{"formula": "Ti-V-Mo compound TiV4Mo5", "sg": "#123", "xc": "r2SCAN", "plasma frequency [eV]": 6.72, "rms Fermi velocity [×10⁵ m/s]": 5.26, "resistivity times mean free path [×10⁻¹⁶ Ω m²]": 6.43, "lowest plasma frequency [eV]": 5.75, "highest plasma frequency [eV]": 7.15, "resistivity times mean free path along best axis [×10⁻¹⁶ Ω m²]": 5.66}